a single Co adatom at a close-packed step of Pd(100) | transition-state theory on RPBE with PBEsol's prefactor (remark: the same calculation in r2SCAN+rVV10 missed its lab check on barriers; the slab's magnetism may be an artefact) | Γ_hop per path on the terrace at 25 °C: 0.0016 s⁻¹ | Γ_hop per path on the terrace at 100 °C: 2.0 s⁻¹ | Γ_hop per path on the terrace at 250 °C: 6700 s⁻¹ | Γ_hop per path on the terrace at 400 °C: 610000 s⁻¹